Simulation summary

Q: What does LDA give for MnZr₂S₄ in Fd-3m (FM spin arrangement) (remark: doubtful: it includes the strain energy of another functional's geometry)?
A: The E_form is -1.37 eV atom⁻¹.

Task: estimate the LDA result for BaAs in P-6m2.
Answer: E_form -1.03 eV atom⁻¹

Task: estimate the LDA result for InSbS₃ in P3m1 (remark: doubtful: it includes the strain energy of another functional's geometry).
Answer: E_form -0.50 eV atom⁻¹

Task: estimate the MACE-MPA-0 (machine-learned potential) result for ZnAu₃ in Immm.
Answer: E_form -0.13 eV atom⁻¹

Q: What does vdW-DF-C09 give for CrCaF₆ in Fm-3m?
A: The E_form is -3.16 eV atom⁻¹.

Q: What does r²SCAN give for Ni₃Co₅Fe₂ in C2/m (remark: doubtful: it includes the strain energy of another functional's geometry)?
A: The E_form is -0.02 eV atom⁻¹.

Task: estimate the r2SCAN+rVV10 result for MoNbSnS₆ in P3m1.
Answer: E_form -0.80 eV atom⁻¹

Task: estimate the BEEF-vdW result for InCuOTe in P4/nmm.
Answer: E_form -0.58 eV atom⁻¹

Q: What does r²SCAN give for Al₂GaP₃ in P3m1?
A: The E_form is -0.67 eV atom⁻¹.

Task: estimate the GGA-PBEsol result for Cu₄RuTa in F-43m.
Answer: E_form -0.02 eV atom⁻¹

Q: What does HSE give for RuV₁₀ in C2/m?
A: The E_form is -0.19 eV atom⁻¹.

Task: estimate the GGA-PBEsol result for CeBiO2Te in P21/m.
Answer: E_form -1.87 eV atom⁻¹

Q: What does SOGGA give for SnZnTi₆ in P4/mmm (remark: doubtful: it includes the strain energy of another functional's geometry)?
A: The E_form is -0.24 eV atom⁻¹.

Q: What does LDA give for PbCo₂Mg₂ in P4/mbm (remark: doubtful: it includes the strain energy of another functional's geometry)?
A: The E_form is 0.11 eV atom⁻¹.

Task: estimate the optB88-vdW result for C₁₀H₁₀F₄N₂Pt in C2/m (remark: doubtful: it includes the strain energy of another functional's geometry).
Answer: E_form -0.39 eV atom⁻¹

Task: estimate the AM05 result for Sc₂Sr₃O₇ in I4/mmm (remark: doubtful: it includes the strain energy of another functional's geometry).
Answer: E_form -2.74 eV atom⁻¹

Q: What does TM give for PbO2 in C2/m (remark: doubtful: it includes the strain energy of another functional's geometry)?
A: The E_form is -0.92 eV atom⁻¹.
Measurements on PbO2 (plattnerite, P42/mnm) find a formation enthalpy of -277.4 kJ/mol (298.15 K).

Task: estimate the PET-OMat-S (machine-learned potential) result for ZnAuLaAs₂ in P3m1.
Answer: E_form -0.69 eV atom⁻¹

Q: What does WC give for MgZrFeGe2 in C2/m (remark: doubtful: it includes the strain energy of another functional's geometry)?
A: The E_form is -0.39 eV atom⁻¹.

Q: What does MACE-MPA-0 (machine-learned potential) give for MnPtRu₂ in Pmmm?
A: The E_form is 0.02 eV atom⁻¹.

Q: What does GGA-PBEsol give for FeNaCs₂I₆ in P-3m1?
A: The E_form is -1.08 eV atom⁻¹.

Task: estimate the HSE result for In₂Pd₄LuMg in R-3m (remark: doubtful: it includes the strain energy of another functional's geometry).
Answer: E_form -0.92 eV atom⁻¹

Task: estimate the r²SCAN result for ordered Hg₀.₈Zn₀.₂Te in R-3m.
Answer: E_form -0.07 eV atom⁻¹

Task: estimate the HSE result for MoNb₂Se₄Te₂ in P-6m2 (remark: doubtful: it includes the strain energy of another functional's geometry).
Answer: E_form -0.76 eV atom⁻¹

Task: estimate the WC result for In₄CoLa in Cmcm (remark: doubtful: it includes the strain energy of another functional's geometry).
Answer: E_form -0.31 eV atom⁻¹

Q: What does r2SCAN+rVV10 give for Nb5Te2 in I4/mmm (remark: doubtful: it includes the strain energy of another functional's geometry)?
A: The E_form is -0.27 eV atom⁻¹.

Q: What does HSE give for ZrS in P4/nmm?
A: The E_form is -1.61 eV atom⁻¹.

Task: estimate the PET-OMAD-S (machine-learned potential) result for Cd₆HgS₃Se₄ in R3m.
Answer: E_form -0.43 eV atom⁻¹

Q: What does N12 give for InKI₃ in R-3?
A: The E_form is -0.82 eV atom⁻¹.

Task: estimate the PBEsol+D3(BJ) result for kesterite-type SnZnCu₂Se₄.
Answer: E_form -0.21 eV atom⁻¹
In experiments on SnZnCu2Se4 (I-4), the formation enthalpy is -391.91 kJ/mol (298 K, calorimetry from elements).

Q: What does HSE give for ZrBi₃AgNa₂S₈ in C2/m?
A: The E_form is -0.83 eV atom⁻¹.

Task: estimate the LDA result for SnNbS₄ in C2/m (remark: doubtful: it includes the strain energy of another functional's geometry).
Answer: E_form -0.78 eV atom⁻¹